{"formula": "the reaction SiHCl2* → SiCl2* + H* on Rh(211)", "xc": "harmonic transition-state theory on r²SCAN+rVV10//rev-vdW-DF2", "remark": "the same calculation in rev-vdW-DF2 missed its lab check on barriers; the saddle is mainly another motion than the bond's breaking; the slab's lower magnetic state isn't used", "log10 of the forward rate constant in s⁻¹ (200 °C)": 10.3, "log10 of the forward rate constant in s⁻¹ (300 °C)": 10.7, "log10 of the forward rate constant in s⁻¹ (400 °C)": 11.0, "log10 of the backward rate constant in s⁻¹ (300 °C, per site at unit coverages)": 1.3}
{"formula": "the reaction CH3C(CH)CC(CH)CH3* → CH3C(C)CC(CH)CH3* + H* on Ru(10-11)", "xc": "harmonic transition-state theory on rev-vdW-DF2", "remark": "this method missed its lab check on barriers", "log10 of the forward rate constant in s⁻¹ (200 °C)": 8.2, "log10 of the forward rate constant in s⁻¹ (300 °C)": 9.1, "log10 of the forward rate constant in s⁻¹ (400 °C)": 9.8, "log10 of the backward rate constant in s⁻¹ (300 °C, per site at unit coverages)": 5.3}
{"formula": "the reaction Si2H6* + F* → SiH3SiH2* + HF* on Mo(111)", "xc": "harmonic transition-state theory on r²SCAN+rVV10//rev-vdW-DF2", "remark": "the same calculation in rev-vdW-DF2 missed its lab check on barriers; the path may rise further; only an estimate, as no saddle converged; further bonds break past the saddle", "log10 of the forward rate constant in s⁻¹ (200 °C, per site at unit coverages)": 12.6, "log10 of the forward rate constant in s⁻¹ (300 °C, per site at unit coverages)": 12.5, "log10 of the forward rate constant in s⁻¹ (400 °C, per site at unit coverages)": 12.5, "log10 of the backward rate constant in s⁻¹ (300 °C, per site at unit coverages)": 10.7}